Simulation summary

* triclinic TeSO6 [P-1]: r2SCAN+D4 density ρ 4.17 g cm⁻³